First-principles data

Compound, Space group, Functional, Remark, Result
BeZnGeSiAs4, I-4, r²SCAN, -, harmonic mean of the directional hole effective masses 0.187 m0
Be₂ZnCd₃Te₆, #1, HSE, -, "harmonic mean of the directional hole effective masses 0.272 m0; E_mix (ref. BeCd₂Te₃ and BeZn₂Te₃, both Cc) 4.102 meV atom⁻¹"
PbCd₅S₆, #146, optPBE-vdW, -, harmonic mean of the directional hole effective masses 1.366 m0
BaScF₅, #123, HLE16, doubtful, harmonic mean of the directional hole effective masses 3.316 m0
ZrAgGa, #216, HSE, doubtful: the gap is so narrow that the bands may be inverted, harmonic mean of the directional hole effective masses 0.130 m0
SrPbSO6, P312, r2SCAN+rVV10, doubtful, harmonic mean of the directional hole effective masses 4.410 m0
Mg₃Zn₄Se₇, #146, r²SCAN, -, harmonic mean of the directional hole effective masses 0.399 m0
SrCaSn₂S₄, #10, HSE, -, harmonic mean of the directional hole effective masses 0.338 m0